formula, case, theory, remark, quadrupole coupling C_Q of ¹⁷O [MHz]
a-InGaZnO4 (cooling rate 3 K/ps), "O atom (bonded to 1 In, 2 Ga and 1 Zn; 2.74 Å from the defect) at interstitial H (charge +1; as a hydroxyl; nearest metals Ga at 2.5 Å, Ga at 2.5 Å, In at 2.7 Å, In at 2.7 Å and In at 3.0 Å)", LAK on r²SCAN geometries, such values missed their lab check; a learned potential made the glass, 1.47